* monoclinic MnPtSe$_2$S$_2$ (Cm), (1+1) SL: DFT (LDA) (remark: doubtful: it relaxed to a cell whose proportions differ from the given one's by over 8%) V/N 17 Å³/atom
* VWNi8 (Pmmm), 1 + 1 superlattice: r2SCAN+rVV10 (remark: doubtful: the average over energy may be far from the value at the Fermi level itself, and can even change the other way) DOS within ~0.4 eV of E$_F$ 1.357 states/eV per atom
* cubic Cr$_3$Cu (Pm$\bar{3}$n): DFT-HSE06 DOS within ~0.4 eV of E$_F$ 0.693 states/eV per atom
* monoclinic Ba$_2$MoWO$_8$ (P2/c), (2+2) SL: SevenNet-l3i5 (machine-learned potential) shear modulus (VRH average) 22.58 GPa, Young's modulus (Voigt–Reuss–Hill average) 59.43 GPa, Poisson's ratio (Voigt–Reuss–Hill average) 0.316, polycrystalline P-wave velocity 3.959 km/s, transverse wave speed c$_T$ in a polycrystalline solid 2.053 km/s, Debye temperature from elastic constants 262.9 K
* BaZn2Bi2 (I4/mmm): DFT-r2SCAN unit-cell edge length a 5.073 Å, length of lattice vector c 11.02 Å, calculated density 8.032 g/cm3, average nearest-neighbor distance 2.910 Å, average distance from Ba to its 16 nearest neighbors 3.767 Å
* tetragonal LaRh$_2$Si$_2$N (I4/mmm): AM05 (remark: doubtful: it includes the strain energy of another functional's geometry) heat of formation -1.2 eV/atom
* tetragonal Sc$_2$AuCd (P4/mmm): r2SCAN+SOC computed band gap 0.0 eV
* orthorhombic Mn$_2$Pd$_4$SiGe (Amm2), (1+1) SL: MGGAC DOS within ~0.4 eV of E$_F$ 0.334 states/eV per atom, spin polarisation near the Fermi level -12.10 %, largest local magnetic moment (spin contribution) 4.154 μB
* tetragonal FePtNi$_2$ (I$\bar{4}$m2): SevenNet-0 (machine-learned potential) single-crystal elastic constant C44 61.41 GPa, Poisson's ratio (Voigt–Reuss–Hill average) 0.400, polycrystalline P-wave velocity 4.117 km/s, transverse wave speed c$_T$ in a polycrystalline solid 1.683 km/s, Debye temperature from elastic constants 244.4 K
* orthorhombic Li$_4$CaPbP$_2$H$_2$ (Amm2), (1+1) SL: SCAN DOS within ~0.4 eV of E$_F$ 0.077 states/eV per atom
* tetragonal KRbCu$_2$C$_4$ (P4/mmm), (1+1) SL: DFT (LDA) (remark: doubtful: it includes the strain energy of another functional's geometry) heat of formation 0.5 eV/atom
* orthorhombic Nb$_2$NiRu (Pmmm), (3+3) SL: DFT-PBEsol heat of formation -0.2 eV/atom
* tetragonal Ca$_2$Eu$_2$As$_2$O (I4/mmm), (1+1) SL: DFT-HSE06 V/N 24 Å³/atom
* tetragonal AlGaTe$_2$ (P4/mmm), (3+3) SL: DFT (LDA) DOS within ~0.4 eV of E$_F$ 0.423 states/eV per atom
* monoclinic InGaV$_2$O$_8$ (P2), (1+1) SL: DFT-HSE06 V/N 10 Å³/atom
* TiRhCu4 (F-43m): SOGGA heat of formation -0.2 eV/atom
* trigonal YLu (P$\bar{3}$m1), (2+2) SL: DFT-PBEsol DOS within ~0.4 eV of E$_F$ 1.550 states/eV per atom, shear modulus (VRH average) 31.23 GPa, Young's modulus (Voigt–Reuss–Hill average) 76.48 GPa, Poisson's ratio (Voigt–Reuss–Hill average) 0.224, polycrystalline P-wave velocity 3.434 km/s, transverse wave speed c$_T$ in a polycrystalline solid 2.047 km/s
* hexagonal Ti$_2$Sb (P6$_3$/mmc): r2SCAN-L (remark: doubtful: it includes the strain energy of another functional's geometry) heat of formation -0.4 eV/atom
* VGe2 (I4/mmm): r2SCAN+SOC heat of formation -0.1 eV/atom
* NdHg (Pm-3m): DFT-r2SCAN (remark: doubtful: the cells may be in different spin or electronic states, so their differences needn't come from the stated change) heat of formation -0.6 eV/atom
* rhombohedral Cu$_2$InGaO$_4$ (R$\bar{3}$m), (1+1) SL: DFT-PBEsol V/N 12 Å³/atom
* tetragonal MgTaPt$_2$ (P4/mmm): DFT-PBEsol V/N 16 Å³/atom
* orthorhombic ZrSnGe$_2$O$_8$ (Cmmm), (1+1) SL: MACE-MPA-0 (machine-learned potential) shear modulus (VRH average) 101.2 GPa, Young's modulus (Voigt–Reuss–Hill average) 258.5 GPa, Poisson's ratio (Voigt–Reuss–Hill average) 0.277, polycrystalline P-wave velocity 7.448 km/s, transverse wave speed c$_T$ in a polycrystalline solid 4.135 km/s, Debye temperature from elastic constants 611.1 K
* cubic La$_2$AgPb (Fm$\bar{3}$m): DFT-r2SCAN (remark: doubtful: the average over energy may be far from the value at the Fermi level itself, and can even change the other way) DOS within ~0.4 eV of E$_F$ 0.833 states/eV per atom